Calculated properties

LAK on r2SCAN geometries run on amorphous InGaZnO4 of low density (4.75 g/cm³), H atom (of a hydroxyl; nearest O at 0.981 and 2.00 Å; its O has Zn at 2.05 Å (which has 5 O), In at 2.21 Å (5 O), In at 2.37 Å (6 O)) at interstitial H (charge +1; as a hydroxyl; nearest metals In at 2.6 Å, In at 2.6 Å, Zn at 2.8 Å, In at 2.8 Å and Zn at 3.0 Å) (remark: such values missed their lab check, which had only other elements; a learned potential made the glass) finished: quadrupole coupling C_Q of ²H = 0.248 MHz, field-gradient asymmetry η = 0.07